Ti3As4 (Pnma)
functional: HSE06
ΔHf: -0.75 eV/atom

Ag4Sn2SeS3Te2 (P1)
functional: PBEsol
ΔHf: -0.16 eV/atom

MgScTa (P3m1)
functional: RPA@r2SCAN
ΔHf: 0.17 eV/atom

TaZrC2 (P-6)
functional: HSE06
remark: doubtful: it includes the strain energy of another functional's geometry
ΔHf: -0.06 eV/atom

SbBPAs (Pmm2)
functional: PBEsol
ΔHf: 0.11 eV/atom

MnRh2Ti (Fm-3m)
functional: SevenNet-0 (machine-learned potential)
ΔHf: -0.60 eV/atom

TiRu5Al4 (P4/mmm)
functional: PBEsol
ΔHf: -0.67 eV/atom

Bi4SeS3Te2 (Pm)
functional: r²SCAN
remark: doubtful: it includes the strain energy of another functional's geometry
ΔHf: -0.31 eV/atom